Calculated properties

DFT (PBEsol) run on tungsten nitride (W₂N) (Pnnm) finished: formation energy from the elements = -0.19 eV per atom; vs experiment: W2N (Fm-3m): formation enthalpy -17.2 kcal/mol, or -0.249 eV/atom (298 K)
r2SCAN+rVV10 run on calcium rhodium manganese silicide (CaRhMnSi₂) (I4̄m2) finished: formation energy from the elements = -0.76 eV per atom
PET-MAD-S 1.6 (machine-learned potential) run on barium tin sulfide (BaSn₂S₃) (P3̄m1) finished: formation energy from the elements = -1.06 eV per atom
PET-OMAD-S (machine-learned potential) run on Al2SiS (I-42d) finished: formation energy from the elements = -0.33 eV per atom
PET-MAD-S 1.6 (machine-learned potential) run on vanadium phosphide (V₃P) (Pm3̄n) finished: formation energy from the elements = -0.72 eV per atom
mBEEF run on ScPdCuZn intermetallic (F4̄3m) finished: formation energy from the elements = -0.56 eV per atom
rVV10 run on Pt2Se2ClF3 (P1) finished: formation energy from the elements = -0.94 eV per atom
hybrid DFT (HSE06) run on C₂SiTa₂Zr (P6₃mc) (remark: doubtful: it includes the strain energy of another functional's geometry) finished: formation energy from the elements = -0.77 eV per atom
vdW-DF run on GaMgSe₂Te₂Tl (C2) finished: formation energy from the elements = -0.57 eV per atom
DFT (PBEsol) run on GeSiW (Fdd2) finished: formation energy from the elements = -0.08 eV per atom
DFT (r2SCAN) run on beryllium zinc sulfide (BeZnS₂) (Pmn2₁) finished: formation energy from the elements = -1.08 eV per atom
hybrid DFT (HSE06) run on BaSr₅Mg₂Ag₄ intermetallic (I4/mmm) finished: formation energy from the elements = -0.15 eV per atom
DFT (r2SCAN) run on Pd₆FeCoAg₄ intermetallic (I4/mmm) (remark: not the ground state) finished: formation energy from the elements = -0.09 eV per atom
MS2 run on Ti₃MoIr₂ intermetallic (Cmmm) (remark: doubtful: it includes the strain energy of another functional's geometry) finished: formation energy from the elements = -0.76 eV per atom
BEEF-vdW run on titanium molybdenum germanide (TiMoGe₂) (Imm2) finished: formation energy from the elements = -0.12 eV per atom
PET-OMat-S (machine-learned potential) run on tungsten molybdenum carbide (W₃MoC₄) (Pmm2) finished: formation energy from the elements = -0.19 eV per atom
r2SCAN+D3(BJ) run on magnesium mercury germanide (Mg₂HgGe) (Fm3̄m) finished: formation energy from the elements = -0.17 eV per atom
DFT (r2SCAN) run on Ag₂GeNiS₄ (I4̄) finished: formation energy from the elements = -0.32 eV per atom
PET-MAD-S 1.6 (machine-learned potential) run on hafnium indium boride (Hf₃InB) (Pm3̄m) finished: formation energy from the elements = -0.41 eV per atom
hybrid DFT (HSE06) run on hafnium zirconium tungsten nitride (HfZr₄WN₆) (P3m1) (remark: doubtful: it includes the strain energy of another functional's geometry) finished: formation energy from the elements = -1.44 eV per atom
r2SCAN+rVV10 run on Ba₄N₂Se (Cmcm) (remark: doubtful: it includes the strain energy of another functional's geometry) finished: formation energy from the elements = -1.10 eV per atom
DFT (PBEsol) run on GeSi3C3Sn (Cm) finished: formation energy from the elements = 0.28 eV per atom
DFT (r2SCAN) run on InSbS3 (Pnma) finished: formation energy from the elements = -0.56 eV per atom
HSE06+D3(BJ) run on S₄Se₆Sn₃Ti₂ (P3m1) finished: formation energy from the elements = -0.83 eV per atom
DFT (r2SCAN) run on CsNaZn2P2 (P-3m1) finished: formation energy from the elements = -0.54 eV per atom
DFT (PBEsol) run on D019 SnTi₃ finished: formation energy from the elements = -0.36 eV per atom
PET-OMat-S (machine-learned potential) run on sodium gallium sulfide (NaGaS₂) (P3̄m1) finished: formation energy from the elements = -0.83 eV per atom
DFT (PBEsol) run on HfTiCu intermetallic (I4mm) finished: formation energy from the elements = -0.13 eV per atom
PET-OMat-S (machine-learned potential) run on hafnium zirconium vanadium nitride (HfZr₂VN₄) (P3m1) finished: formation energy from the elements = -1.50 eV per atom
OFR2 run on gallium selenide (GaSe) (Fm3̄m) finished: formation energy from the elements = -0.39 eV per atom; vs experiment: GaSe (phase not stated): formation enthalpy -38.5 kcal/mol (298 K)
DFT (LDA) run on Y₃OsZn₂ intermetallic (P4/mmm) (remark: doubtful: it includes the strain energy of another functional's geometry) finished: formation energy from the elements = -0.30 eV per atom
PET-OMat-S (machine-learned potential) run on LaNiCu₂ intermetallic (R3m) finished: formation energy from the elements = -0.22 eV per atom